We ran GFN1-xTB (tight binding) on ordered AlP0.25As0.75 (Pmm2) and found that its lowest optical-branch frequency at the BZ center (negative for an imaginary mode) is 58.13 cm-1.

We ran RPA@r2SCAN on TaNbVN3 (Amm2) (remark: doubtful: it includes the strain energy of another functional's geometry) and found that its enthalpy of formation is -1.18 eV/atom.